Calculated properties

rev-vdW-DF2 run on the reaction SiHN(CH3)2* → N(CH3)2* + SiH* on Si-terminated tetragonal WSi2(112) (remark: not checked against measurements; the surface itself rearranges) finished: Δ_rE for separately adsorbed species = -0.02 eV
r2SCAN+rVV10 run on methyl-terminated amorphous SiO2 with residual OH (2.8 Si-CH3 and 1.4 OH per nm²), a model of SiOCH, reaction O-H* + SiH3(NSi2H6) → O-SiH2(NSi2H6)* + H2, 1.45 nm² cell (remark: not checked against measurements; one patch of a glass that a learned potential made; the slab may have a lower form) finished: E(adsorbed products) − E(separated reactants) = -1.47 eV, energy of the separated products relative to the separated reactants = -1.42 eV, energy required to desorb the gaseous product = 0.05 eV
rev-vdW-DF2//r2SCAN+rVV10 run on clean molybdenum (110) surface, reaction [C8H17S]* + MoCl5 → Cl* + [C8H17S]MoCl4* at a full inhibitor layer of 1-octanethiol (bound by OctSH → C8H17S* + ½ H2; 5.9 per nm²), less one molecule per cell,, 1.54 nm² cell (remark: not checked against measurements; the reference layer relaxed to a lower form) finished: E(adsorbed products) − E(separated reactants) = -3.69 eV, energy of the separated products relative to the separated reactants = 0.99 eV
RPBE//rev-vdW-DF2 run on reaction Cu(dmap)* + H* → Cu* + Hdmap* on Cu(111), Hdmap: 1-dimethylamino-2-propanol, dmap: 1-dimethylamino-2-propoxide (remark: this method puts whole depositions too far uphill) finished: Δ_rE for separately adsorbed species = 0.40 eV
HSE06-D3(BJ)//r2SCAN+rVV10 run on F-terminated Si(100)-(2×1), one F per dimer atom, etch step (*Si)SiF3 + *Si-F → *Si + *Si + SiF4(g) (SiF4 leaving, with a neighbour's F; once the site has reacted with 2 F2), 1.18 nm² cell (remark: not checked against measurements) finished: surface reaction energy before product desorption = 0.41 eV
RPBE//rev-vdW-DF2 run on the reaction C2H4* → CH2CH* + H* on Rh(111) (remark: not checked against measurements) finished: Δ_rE for separately adsorbed species = 0.13 eV
r2SCAN+rVV10 run on amorphous HfO2 with 6.7 OH per 100 Å² of surface, reaction O-H* + HfI4 → O-HfI3* + HI at a full inhibitor layer of ethanol (bound by EtOH + OH* → C2H5O* + H2O; 5.9 per nm²), 1.19 nm² cell (remark: not checked against measurements; one patch of a glass that a learned potential made; the separated products may be too high) finished: energy of the separated products relative to the separated reactants = -0.19 eV
r2SCAN+rVV10 run on clean ruthenium (0001) surface, reaction HfCp(NMe2)3 → Hf(C5H5)(NMe2)2* + NMe2* (HfCp(NMe2)3 = (cyclopentadienyl)tris(dimethylamido)hafnium) at a full inhibitor layer of C6H6 (bound by C6H6 → C6H6*; 2.5 per nm²), 1.57 nm² cell (remark: not checked against measurements; the inhibitors move aside, over an unknown barrier) finished: E(adsorbed products) − E(separated reactants) = 1.65 eV
RPBE//rev-vdW-DF2 run on the reaction Al(Me-amd)Cl* → Al(Me-amd)* + Cl* on Al/Sc-terminated Al3Sc(111), Me-amd: N,N'-dimethylacetamidinate (remark: this method puts whole depositions too far uphill) finished: Δ_rE for separately adsorbed species = 0.32 eV
RPBE//rev-vdW-DF2 run on SiClI2(ads) → SiClI(ads) + I(ads) on tetragonal MoSi2(110) (Mo/Si termination) (remark: not checked against measurements) finished: Δ_rE for separately adsorbed species = 0.12 eV
rev-vdW-DF2//r2SCAN+rVV10 run on amorphous Al2O3 with 7.2 OH per 100 Å² of surface, reaction [C8H17S]* + MoCl5 → Cl* + [C8H17S]MoCl4 at a full inhibitor layer of 1-octanethiol (bound by OctSH + OH* → C8H17S* + H2O; 4.5 per nm²), less one molecule per cell,, 1.11 nm² cell (remark: not checked against measurements; in the adsorbed product the ligand only bridges to the surface; one patch of a glass that a learned potential made; the slab has a lower form) finished: E(adsorbed products) − E(separated reactants) = -1.31 eV
r2SCAN+rVV10 run on bare TiN(100), reaction MoOF4 → MoOF3* + F* at a full inhibitor layer of aniline (bound by aniline → C6H6N* + ½ H2; 4.5 per nm²), less one molecule per cell,, 1.78 nm² cell (remark: not checked against measurements) finished: E(adsorbed products) − E(separated reactants) = -4.73 eV